Calculated properties

compound & case & functional & remark & result \\
\hline
amorphous InGaZnO$_{4}$ & O atom (of a hydroxyl; neighbours Zn at 2.07 Å (which has 5 O), Zn at 2.09 Å (5 O), In at 2.26 Å (7 O); H at 0.988 Å; 0.99 Å from the defect) at interstitial H (charge +1; as a hydroxyl; nearest metals Zn at 2.2 Å, Zn at 2.4 Å, Zn at 2.7 Å, In at 2.7 Å and In at 2.9 Å), spectrum broadened by 1 eV, photon energies calibrated using the experimental ZnO peak & LAK with a full core hole on r²SCAN geometries & not checked against measurements; a learned potential made the glass & cross section at the 1st of 2 maxima in the O K-edge NEXAFS spectrum 0.99 Mb; O K-edge XAS peak cross-section (peak 2 of 2) 1.39 Mb \\
amorphous 5:1:6 indium-gallium-zinc oxide & O atom (neighbours Zn at 1.96 Å (which has 5 O), Zn at 2.05 Å (4 O), In at 2.16 Å (6 O), In at 2.24 Å (5 O)), defect-free quenched configuration #1, spectral broadening 1 eV, measured ZnO peak used as the energy calibration standard & r²SCAN with a full core hole & not checked against measurements; a learned potential made the glass & cross section at the 1st of 3 maxima in the O K-edge NEXAFS spectrum 0.93 Mb; O K-edge XAS peak cross-section (peak 2 of 3) 0.96 Mb; absolute height of the 3rd of 3 oxygen K-edge absorption peaks 0.40 Mb \\
amorphous In-Ga-Zn oxide (In:Ga:Zn = 5:1:3) & O atom (neighbours Ga at 1.85 Å (which has 4 O), Zn at 1.97 Å (4 O), In at 2.11 Å (5 O), Zn at 2.46 Å (3 O); 3.19 Å from the defect) at an O vacancy (charge 0; the missing O was bonded to 2 In and 2 Zn; nearest metals Zn at 1.7 Å, Zn at 1.8 Å, In at 2.4 Å, In at 2.7 Å and Zn at 2.7 Å), 1 eV broadening, energy scale calibrated to ZnO's measured peak & r²SCAN with half a core hole & not checked against measurements; a learned potential made the glass & maximum cross section σ$_{max}$ of the sole O K-edge absorption peak 1.19 Mb \\
amorphous 3:1:1 indium-gallium-zinc oxide & O atom (neighbours Ga at 1.85 Å (which has 4 O), In at 2.09 Å (6 O), In at 2.10 Å (6 O)), defect-free quenched configuration #1, spectral broadening 1 eV, measured ZnO peak used as the energy calibration standard & LAK with a full core hole on r²SCAN geometries & not checked against measurements; a learned potential made the glass & cross section at the 1st of 2 maxima in the O K-edge NEXAFS spectrum 0.85 Mb; O K-edge XAS peak cross-section (peak 2 of 2) 0.98 Mb \\
amorphous In-Ga-Zn oxide (In:Ga:Zn = 4:1:1) & O atom (neighbours Ga at 1.85 Å (which has 5 O), In at 2.03 Å (4 O), In at 2.14 Å (6 O)), defect-free, quenched sample 2, 1 eV broadening, energy scale calibrated to ZnO's measured peak & r²SCAN with a full core hole & not checked against measurements; a learned potential made the glass & cross section at the 1st of 3 maxima in the O K-edge NEXAFS spectrum 1.05 Mb; O K-edge XAS peak cross-section (peak 2 of 3) 0.75 Mb; absolute height of the 3rd of 3 oxygen K-edge absorption peaks 0.62 Mb \\
amorphous 1:3:2 indium-gallium-zinc oxide & O atom (neighbours Ga at 1.89 Å (which has 4 O), Ga at 2.08 Å (5 O), Zn at 2.09 Å (4 O), Zn at 2.12 Å (5 O)), defect-free quenched configuration #3, spectral broadening 1 eV, measured ZnO peak used as the energy calibration standard & r²SCAN with half a core hole & not checked against measurements; a learned potential made the glass & cross section at the 1st of 2 maxima in the O K-edge NEXAFS spectrum 1.23 Mb; O K-edge XAS peak cross-section (peak 2 of 2) 0.88 Mb \\
amorphous 2:1:2 indium-gallium-zinc oxide & O atom (of a hydroxyl; neighbours Zn at 2.03 Å (which has 5 O), Zn at 2.10 Å (4 O), In at 2.23 Å (5 O); H at 0.976 Å; 0.98 Å from the defect) at interstitial H (charge +1; as a hydroxyl; nearest metals Zn at 2.5 Å, Zn at 2.6 Å, In at 2.8 Å, Zn at 2.9 Å and Zn at 3.0 Å), spectrum broadened by 1 eV, photon energies calibrated using the experimental ZnO peak & r²SCAN with half a core hole & not checked against measurements; a learned potential made the glass & cross section at the 1st of 2 maxima in the O K-edge NEXAFS spectrum 1.80 Mb; O K-edge XAS peak cross-section (peak 2 of 2) 0.47 Mb \\
amorphous In$_{2}$O$_{3}$ & O atom (of a hydroxyl; neighbours In at 2.25 Å (which has 5 O), In at 2.30 Å (6 O), In at 2.35 Å (6 O); H at 0.996 Å; 1.0 Å from the defect) at interstitial H (charge +1; as a hydroxyl; nearest metals In at 2.6 Å, In at 2.6 Å, In at 2.9 Å, In at 3.0 Å and In at 3.2 Å), spectrum broadened by 1 eV, photon energies calibrated using the experimental ZnO peak & LAK with a full core hole on r²SCAN geometries & not checked against measurements; a learned potential made the glass & cross section at the 1st of 3 maxima in the O K-edge NEXAFS spectrum 0.87 Mb; O K-edge XAS peak cross-section (peak 2 of 3) 1.16 Mb; absolute height of the 3rd of 3 oxygen K-edge absorption peaks 1.09 Mb \\
amorphous Ga$_{2}$O$_{3}$ & mean spectrum of 8 random O atoms, defect-free quenched configuration #4, spectral broadening 1 eV, measured ZnO peak used as the energy calibration standard & r²SCAN with half a core hole & not checked against measurements; a learned potential made the glass & cross section at the 1st of 2 maxima in the O K-edge NEXAFS spectrum 1.16 Mb; O K-edge XAS peak cross-section (peak 2 of 2) 0.95 Mb \\
amorphous In-Ga-Zn oxide (In:Ga:Zn = 4:2:3) & O atom (neighbours Zn at 1.93 Å (which has 4 O), Zn at 2.06 Å (4 O), Zn at 2.07 Å (4 O), In at 2.18 Å (5 O); 2.58 Å from the defect) at an O vacancy (charge +2; the missing O was bonded to 2 In and 2 Zn; nearest metals In at 2.2 Å, Zn at 2.3 Å, Zn at 2.4 Å, In at 2.5 Å and In at 3.4 Å), 1 eV broadening, energy scale calibrated to ZnO's measured peak & r²SCAN with half a core hole & not checked against measurements; a learned potential made the glass & cross section at the 1st of 3 maxima in the O K-edge NEXAFS spectrum 1.04 Mb; O K-edge XAS peak cross-section (peak 2 of 3) 0.91 Mb; absolute height of the 3rd of 3 oxygen K-edge absorption peaks 0.85 Mb \\
amorphous In-Zn oxide (In:Zn = 1:1) & O atom (neighbours Zn at 1.91 Å (which has 5 O), In at 2.16 Å (6 O), In at 2.21 Å (6 O), In at 2.26 Å (6 O)), defect-free, quenched sample 4, 1 eV broadening, energy scale calibrated to ZnO's measured peak & LAK with a full core hole on r²SCAN geometries & not checked against measurements; a learned potential made the glass & cross section at the 1st of 2 maxima in the O K-edge NEXAFS spectrum 0.89 Mb; O K-edge XAS peak cross-section (peak 2 of 2) 0.69 Mb \\
amorphous In-Ga oxide (In:Ga = 1:1) & O atom (neighbours Ga at 1.86 Å (which has 5 O), In at 2.05 Å (5 O), In at 2.24 Å (6 O)), defect-free, quenched sample 3, 1 eV broadening, energy scale calibrated to ZnO's measured peak & r²SCAN with half a core hole & not checked against measurements; a learned potential made the glass & cross section at the 1st of 4 maxima in the O K-edge NEXAFS spectrum 0.83 Mb; O K-edge XAS peak cross-section (peak 2 of 4) 1.14 Mb; absolute height of the 3rd of 4 oxygen K-edge absorption peaks 0.97 Mb; absolute height of the 4th of 4 oxygen K-edge XAS peaks 0.52 Mb \\
amorphous 3:1:2 indium-gallium-zinc oxide & O atom (neighbours Ga at 1.83 Å (which has 5 O), In at 2.08 Å (5 O), In at 2.11 Å (6 O)), defect-free quenched configuration #2, spectral broadening 1 eV, measured ZnO peak used as the energy calibration standard & r²SCAN with a full core hole & not checked against measurements; a learned potential made the glass & cross section at the 1st of 4 maxima in the O K-edge NEXAFS spectrum 1.17 Mb; O K-edge XAS peak cross-section (peak 2 of 4) 0.76 Mb; absolute height of the 3rd of 4 oxygen K-edge absorption peaks 0.64 Mb; absolute height of the 4th of 4 oxygen K-edge XAS peaks 0.46 Mb \\
amorphous oxide of In and Ga in the atomic ratio 3:1 & O atom (neighbours Ga at 1.91 Å (which has 5 O), In at 2.09 Å (5 O), In at 2.35 Å (6 O), In at 2.40 Å (6 O); 2.88 Å from the defect) at an O vacancy (charge +2; the missing O was bonded to 2 In and 1 Ga; nearest metals In at 2.1 Å, Ga at 2.4 Å, In at 2.8 Å, In at 3.1 Å and In at 3.5 Å), spectrum broadened by 1 eV, photon energies calibrated using the experimental ZnO peak & r²SCAN with half a core hole & not checked against measurements; a learned potential made the glass; includes a lasting rearrangement of the glass & cross section at the 1st of 4 maxima in the O K-edge NEXAFS spectrum 1.07 Mb; O K-edge XAS peak cross-section (peak 2 of 4) 0.83 Mb; absolute height of the 3rd of 4 oxygen K-edge absorption peaks 0.68 Mb; absolute height of the 4th of 4 oxygen K-edge XAS peaks 0.43 Mb \\
amorphous 1:2:1 indium-gallium-zinc oxide & O atom (neighbours Ga at 1.87 Å (which has 5 O), Zn at 1.92 Å (4 O), In at 2.04 Å (5 O); 2.71 Å from the defect) at an O vacancy (charge 0; the missing O was bonded to 1 In and 2 Ga; nearest metals In at 1.6 Å, Ga at 1.7 Å, Ga at 2.1 Å, Ga at 3.5 Å and Ga at 3.7 Å), spectrum broadened by 1 eV, photon energies calibrated using the experimental ZnO peak & r²SCAN with half a core hole & not checked against measurements; a learned potential made the glass & cross section at the 1st of 3 maxima in the O K-edge NEXAFS spectrum 0.78 Mb; O K-edge XAS peak cross-section (peak 2 of 3) 0.90 Mb; absolute height of the 3rd of 3 oxygen K-edge absorption peaks 0.44 Mb \\
amorphous 2:2:1 indium-gallium-zinc oxide & O atom (neighbours Zn at 1.91 Å (which has 4 O), Zn at 1.98 Å (3 O), In at 2.11 Å (6 O)), defect-free quenched configuration #3, spectral broadening 1 eV, measured ZnO peak used as the energy calibration standard & r²SCAN with half a core hole & not checked against measurements; a learned potential made the glass & cross section at the 1st of 3 maxima in the O K-edge NEXAFS spectrum 0.92 Mb; O K-edge XAS peak cross-section (peak 2 of 3) 0.89 Mb; absolute height of the 3rd of 3 oxygen K-edge absorption peaks 0.42 Mb \\